transition-state theory on HSE06-D3(BJ)//r²SCAN+rVV10 run on Si(001)-(2×1):H with rebonded SB steps, reaction AsH3(g) + H* → AsH2* + H2(g) (exchange with a surface group; the two bonds swap partners) at a surface Si atom that is rebonded to a step, surface cell area 4.73 nm² (remark: not checked against measurements; a lower path may exist) finished: log10 of the rate of crossing the barrier in s⁻¹ (from the gas at 1 Torr, per free site, 400 °C) = -10.6, log10 of the rate of crossing the barrier in s⁻¹ (from the gas at 1 Torr, per free site, 600 °C) = -7.4, log10 of the rate of crossing the barrier in s⁻¹ (from the gas at 1 Torr, per free site, 800 °C) = -5.3, log10 of the rate of crossing the barrier in s⁻¹ (from the gas at 1 Torr, per free site, 1000 °C) = -3.9, log10 of the rate constant of crossing the barrier in s⁻¹ (from the adsorbed state, 400 °C) = -3.9, log10 of the rate constant of crossing the barrier in s⁻¹ (from the adsorbed state, 600 °C) = -0.3